| Formula | Symmetry | System | Functional | Result |
|---|---|---|---|---|
| tetragonal Mn7PdN2 | P4/mmm, no. 123 | C substitutional on N, substituted fraction x = 1/8 | r2SCAN | average DOS within approximately ±0.4 eV of the Fermi level 0.777 states/eV per atom; spin polarization ratio near the Fermi energy 28.06 %; net magnetic moment of the simulation cell (spin only) 80.39 μ_B; maximum site-projected spin moment 3.481 μ_B |
| rhombohedral Sc4Pd2AuIn | R-3m, no. 166 | Ni substitutional on Pd, substituted fraction x = 1/8 | PBEsol | average DOS within approximately ±0.4 eV of the Fermi level 0.801 states/eV per atom |
| tetragonal CaMgGa2Al | I-4m2, no. 119 | (1 0 0) slab, slab thickness = 10.6 Å | PET-OMat-S (machine-learned potential) | surface formation energy 0.83 J m⁻² |
| orthorhombic NbMo2ReS8 | Imm2, no. 44 | neutral missing S atom (site 4 of 4), supercell of 24 atoms | MS0 | calculated largest spacing between adjacent energy levels near the Fermi level 0.461 eV; calculated HOMO-LUMO gap 0.461 eV |
| trigonal Mo3SnS6Se2 | P3m1, no. 156 | neutral Se antisite on the Mo site (site 1 of 3), supercell of 36 atoms | HSE06 | average DOS within approximately ±0.4 eV of the Fermi level 0.072 states/eV per atom |
| tetragonal In3GaP2As2 | P-4m2, no. 115 | neutral missing P atom (next to 2 Ga and 2 In), supercell of 32 atoms | r2SCAN | mean radial displacement of the defect's first coordination shell (positive outward) -0.115 angstrom; maximum host-atom displacement Δr_max 0.696 angstrom |
| tetragonal YSc2Zn | P4mm, no. 99 | neutral Zn antisite on the Sc site (13-fold site), supercell of 32 atoms | HSEsol | average DOS within approximately ±0.4 eV of the Fermi level 0.947 states/eV per atom |
| monoclinic CaNi3Sb2 | C2/m, no. 12 | (1 0 0) slab, slab thickness = 7.1 Å | PBEsol | calculated bandgap 0.00 eV |